Computed values

Task: estimate the DD-PBE0 on HSE06 geometries result for Vac_Zn in InGaZnO4 (P2/m, monoclinic) (Ga and Zn ordered in rows, charge +1, spin 1/2, about C1 symmetry, nucleus: Ga with 5 O at 1.86 to 2.07 Å, 2.88 Å from the atom with the most spin) (remark: the state is in doubt; the isotropic part lacks core polarization).
Answer: isotropic hyperfine parameter a(⁶⁹Ga) -30.5 MHz and dipolar hyperfine coupling T(⁶⁹Ga) (A∥ = A_iso + 2T) 0.55 MHz

Q: What does PBEsol on HSE06 geometries give for Zn_Ga in β-Ga2O3 (C2/m, monoclinic) (charge 0, spin 1/2, on the Ga site with 4 O at a mean 1.84 Å, about Cs symmetry, nucleus: Ga with 6 O at 1.88 to 2.10 Å, 4.35 Å from the atom with the most spin, mean of 2 alike) (remark: the isotropic part lacks core polarization)?
A: The isotropic hyperfine parameter a(⁶⁹Ga) is -7.38 MHz and the dipolar hyperfine coupling T(⁶⁹Ga) (A∥ = A_iso + 2T) is 0.74 MHz.

Task: estimate the PBEsol on HSE06 geometries result for Ga_Sn in tetragonal rutile SnO2 (charge +1, spin 1, about C2v symmetry, nucleus: Ga with 6 O at 1.90 to 2.21 Å, part of the defect, 2.21 Å from the atom with the most spin) (remark: not a gapped ground state in this method; the isotropic part lacks core polarization).
Answer: isotropic hyperfine parameter a(⁶⁹Ga) -31.8 MHz and dipolar hyperfine coupling T(⁶⁹Ga) (A∥ = A_iso + 2T) 0.34 MHz

Q: What does HSE06 give for the (Al_Ga + Vac_Ga) complex in GaN (charge -2, spin 1/2, about C1 symmetry, nucleus: Ga with 4 N at 1.94 to 1.96 Å, 4.74 Å from the atom with the most spin) (remark: the isotropic part lacks core polarization)?
A: The isotropic hyperfine parameter a(⁶⁹Ga) is 7.14 MHz and the dipolar hyperfine coupling T(⁶⁹Ga) (A∥ = A_iso + 2T) is 1.85 MHz.

Task: estimate the PBEsol on HSE06 geometries result for H_i in GaAs (charge 0, spin 1/2, about C3v symmetry, nucleus: Ga with 4 As at 2.43 to 2.46 Å, 6.8 Å from the atom with the most spin, mean of 3 alike) (remark: this charge is never the stable one; the isotropic part lacks core polarization).
Answer: isotropic hyperfine parameter a(⁶⁹Ga) 72.4 MHz and dipolar hyperfine coupling T(⁶⁹Ga) (A∥ = A_iso + 2T) 1.52 MHz

Task: estimate the DD-PBE0 on HSE06 geometries result for Ga_i in GaP (charge 0, spin 1/2, about Cs symmetry, nucleus: Ga with 3 P at 2.30 to 2.43 Å and 1 Ga at 2.67 Å, part of the defect and with the most spin) (remark: this charge is never the stable one; the state is in doubt; the isotropic part lacks core polarization).
Answer: isotropic hyperfine parameter a(⁶⁹Ga) 1612 MHz and dipolar hyperfine coupling T(⁶⁹Ga) (A∥ = A_iso + 2T) 74.0 MHz